Computed values

With HSE, we obtain for MnIn intermetallic (P6/mmm) (uniaxial [11-20] strain of +2%, laterally clamped) a net spin moment of 2.0 Bohr magnetons per atom.
With GGA-PBEsol, we obtain for ZnPb4S2Te3 (R3m) a volume of 36 Å³/atom.
Calculations on AgLaSeTe (R-3m) with mBEEF yield an E_f of -1.3 eV atom⁻¹.
With vdW-DF3-opt1, we obtain for ordered RbCaP0.5As0.5 (P4mm) an electron effective mass of 0.25 mₑ.
Calculations on copper zinc lead selenide (Cu2ZnPbSe4) (I-4) with GGA-PBEsol (remark: without LO-TO splitting) yield a highest phonon wavenumber at q = 0 (without LO–TO splitting) of 207 1/cm.
Calculations on copper oxide (Cu2O) (Pn-3m) (uniaxial strain ∥ [110]: +1.5%) with r²SCAN yield an energy relative to the unstrained structure of 0.185 meV per atom and an applied uniaxial stress (σ > 0 for tension) of 0.317 GPa.
Calculations on nickel vanadium fluoride (NiVF6) (R-3) (lattice parameters set to NiWF6 values) with r²SCAN (remark: doubtful: the run may have ended in a false, metastable or unconverged electronic or spin state) yield a softest optical mode frequency at q = 0 (negative if unstable) of -922.2 1/cm.
Calculations on Ta2VNi intermetallic (P4/mmm) with MACE-MPA-0 (machine-learned potential) yield a softest optical mode frequency at q = 0 (negative if unstable) of 76.07 1/cm.